Simulation summary

| compound | space group | system | functional | result |
|---|---|---|---|---|
| InSr | C2/m | - | r²SCAN | density of states within about 0.4 eV of the Fermi level 0.349 states/eV per atom |
| Ru$_2$WV$_3$ | - | (010) slab, thickness ≈ 13 Å, indexed as {110} in the underlying cubic cell, Co substituted for the outermost Ru | HSEsol | work function 4.86 eV |
| NaBeP | P-6m2 | - | mTASK | hole mass (harmonic mean over directions) 0.428 m_e |
| Be$_3$Sr$_3$LiB$_3$O$_9$F$_4$ | R3m | substitutional Cl impurity at the F site (ClF) (3-fold site), sublattice concentration 1/8 | MS2 | calculated widest gap near the Fermi level 5.252 eV; calculated gap between filled and empty levels 5.252 eV |
| Na3Ca2TaO6 | Fddd | (001) surface, 14.6 Å film | r²SCAN+rVV10 | electron affinity 0.83 eV |
| Sn$_3$CuAu$_2$ | P2$_1$/m | - | GGA-PBEsol | density of states within about 0.4 eV of the Fermi level 0.360 states/eV per atom |
| TaScCaBaO$_6$ | F$\bar{4}$3m | - | LDA (VWN) | mean electron mass 0.55 electron masses |
| Zn$_2$SrK$_2$SeS$_3$ | Cm | - | HSE | mean distance from S to its nearest neighbour 2.332 Å; mean distance from Se to its nearest neighbour 2.547 Å |
| SnAg$_2$BeS$_4$ | I$\bar{4}$2m | substitutional Si impurity at the Sn site (SiSn), sublattice concentration 1/4 | r²SCAN0 | calculated widest gap near the Fermi level 2.752 eV; calculated gap between filled and empty levels 2.752 eV |
| CuAgCo$_2$ | I4/mmm | neutral Co-site vacancy (VCo), supercell size: 36 atoms, reference: pure elements | GGA-PBEsol | defect formation energy 0.71 eV |
| Zn$_2$RuSi | - | (10$\bar{1}$0) slab, approximately 10 Å thick, indexed in the unit cell of the ordered structure | GGA-PBEsol | lattice constant a 3.976 Å; lattice constant b 8.411 Å; mean distance to the nearest neighbour 2.403 Å; height between the outermost atoms 9.030 Å |
| AlIn$_2$La$_6$ | P$\bar{6}$2m | (10$\bar{1}$0) facet, thickness t = 21.9 Å | GGA-PBEsol | surface energy 0.95 J/m² |